Q: What does r²SCAN give for TlVF8 (space group #38) (remark: doubtful)?
A: The mh* (harmonic average over directions) is 0.878 m_0.

Task: estimate the r²SCAN result for SrLa2NbO6 (space group #148).
Answer: density of electronic states g(E) within roughly 0.2 eV on either side of the Fermi level 0.489 states/eV per atom

Task: estimate the MACE-MPA-0 (machine-learned potential) result for Ba2AlO3Br (space group #129) (remark: without LO-TO splitting).
Answer: highest Γ-point phonon frequency 688 1/cm

Task: estimate the WC result for NaFeP (space group #129) (at 1.5 GPa).
Answer: density of electronic states g(E) within roughly 0.2 eV on either side of the Fermi level 0.409 states/eV per atom

Q: What does SOGGA11 give for Ag7Zn3 (space group #12) (ε_biax = -1% in the (001) plane)?
A: The theoretical band gap Eg is 0.00 eV.

Task: estimate the MS-B86bl result for YTi2As3 (space group #139) (at the lattice parameters of YSc2As3).
Answer: density of electronic states g(E) within roughly 0.2 eV on either side of the Fermi level 0.913 states/eV per atom

Task: estimate the r²SCAN result for ordered Cd0.5Hg0.5S0.5Se0.25Te0.25 (space group #38).
Answer: V/N 28.9 Å3/atom

Q: What does PBEsol give for Sc4ZrO (space group #15)?
A: The density of electronic states g(E) within roughly 0.4 eV on either side of the Fermi level is 1.133 states/eV per atom.